Formula & Case & Method & Remark & Gibbs energy of the fifth transition state relative to the separated reactants (Si-N breaks, 25 °C) [kJ/mol] \\
\hline
aqueous-phase Si–N bond cleavage by H2O in the silicon nitride model cluster SiF3-NHSiH3 & microsolvated by 2 additional waters, in pure water, associative channel & DLPNO-CCSD(T)/CBS//B3LYP-D4 plus ωB97M-V/SMD solvation & this method missed its lab check; no saddle was found, so a constrained structure stands in for it & -1.6 \\